Computed values

We ran r²SCAN+rVV10 on a surface O atom (bonded to 2 Hf, and to Zr of the adsorbate; 0.6 Å below the adsorbate-free surface's top heavy atom) beside the adsorbed product of the step O-H* + ZrCl4 → O-ZrCl3* + HCl on HfO2(-111) (monoclinic, hydroxylated, 2.3 terminal OH nm⁻² + 2.3 bridging OH nm⁻²) (areal coverage of 0.76 per square nanometer) (remark: the product may have lower forms) and found that its shortest O–Hf bond length is 2.12 Å, its longest O-Hf bond distance is 2.27 Å and its O(surface)-Zr(adsorbate) bond distance is 2.00 Å.